DFT results

Ge₃O₄ in Pbam by DFT-r2SCAN → E_f -1.39 eV atom⁻¹
ZrNbCAs in P-3m1 by DFT-PBEsol → volume per atom 14.9 A^3/atom
K2HOBr in P21/m, (100) surface, 6.3 Å film by DFT-r2SCAN → electron affinity (EA) 0.71 eV
Sr₄Sb₂N, slab cut parallel to the (100) plane, roughly 10 angstroms thick, using the ordered phase's crystallographic axes, outermost antimony atoms replaced by bismuth by BEEF-vdW → density of electronic states g(E) within roughly 0.2 eV on either side of the Fermi level 1.047 states/eV per atom
TiGe₂O₆ in C222 by DFT-PBEsol → direction-averaged optical dielectric constant 2.958, isotropically averaged refractive index n(λ → ∞) 1.720
Pt3AuSb8 in R-3, (0001) surface, 11.3 Å film by HISS → calculated band gap E_g 0.00 eV
In2Ga4P3Sb3 in P3m1, neutral In vacancy (next to 3 P and 1 Sb), 48-atom cell by DFT-PBEsol (remark: doubtful: the moment doesn't fit the electron count, so bands are partly filled on this k-mesh) → net μ_spin per cell 0.654 μ_B, largest on-site spin moment 0.042 μ_B
SiGe in Cm, (010) facet, film thickness: 3.9 Å, termination: H by DFT-PBEsol → excess energy per unit surface area vs. the bulk and free H₂ molecules 0.252 J m⁻²
AgZnGa in P3m1, (11-20) surface, 4.4 Å film by DFT (LDA) → E_vac − E_F 4.57 eV
Y₆C₂PS₃ in C2/m, (010) facet, 5.6 Å thick by DFT-PBEsol → E_vac − E_F 2.79 eV
SnGeSiO₆ in P312, (11-20) facet, 9.6 Å thick by rigid-ion Morse (force field) → surface energy γ 1.75 J m⁻²
ScHf2TaC4 in P2/m by DFT-HSE06 → density of electronic states g(E) within roughly 0.4 eV on either side of the Fermi level 0.105 states/eV per atom